Calculated properties

Q³ α-cristobalite SiO2(101) surface (4.9 SiOH nm⁻²), band of the Si-O stretch of OH bonded to Si (mixed with the motion of the slab's own bonds; bend of OH bonded to Si; 5 modes per cell) at the reacting site before the step O-Ru(C5H5)(CO)2* + H2O → O-Ru(OH)(CO)2* + CpH (earlier: RuCpEt(CO)2 binds at O-H and loses Et as C2H6), 1.6 nm² cell; DFT-PBEsol (remark: not checked against measurements); IIR per cell (E ⊥ surface) 150 km/mol
β-Si3N4(0001) with 6.0 NH2/nm² and 6.0 NH/nm², band of the scissor of NH2 bonded to Hf and Si (2 modes per cell) at the reacting site after the step N-H* + N-Hf(NH2)3* → (N)2Hf(NH2)2* + NH3 (earlier: HfCl4 binds at N-H and loses Cl as HCl, then NH3 replaces the grafted group's Cl with NH2, releasing HCl (three times)), 1.5 nm² cell; r2SCAN+rVV10 (remark: not checked against measurements; the product may have lower forms); IIR per cell (E ⊥ surface) 10 km/mol
H-saturated Si(100)-2×1 (two H per dimer, one on each Si), band of the rock of CH3 bonded to C (mixed with the C-C stretch of CH3 bonded to C; rock of CH2 bonded to C and N; the higher in wavenumber of 2 such; 7 modes per cell) at the reacting site after the step Si-H* + Hf(NEt2)4 → Si-Hf(NEt2)3* + HNEt2, 1.2 nm² cell; DFT-PBEsol (remark: not checked against measurements; the product may have lower forms; rough, from few k-points); IIR per cell (in-plane, x + y) 48 km/mol
bare a-InGaZnO4, band of the symmetric Zn-C stretch of CH3 bonded to two Zn (one mode per cell) at the reacting site after the step AlMe2* → AlMe* + Me* (earlier: AlMe3 monomer dissociates at its bond to Me), 1.2 nm² cell; DFT-PBEsol (remark: not checked against measurements; one small patch, and a learned potential made the glass; the product may have lower forms); IIR per cell (E ⊥ surface) 4.1 km/mol
clean Ru(0001), band of the Ru-C stretch of C bonded to O and Ru (one mode per cell) at the reacting site before the step W(CO)5* → W(CO)4* + CO* (earlier: W(CO)6 dissociates at its bond to CO), 1.0 nm² cell; DFT-PBEsol (remark: not checked against measurements); IIR per cell (E ⊥ surface) 0.0 km/mol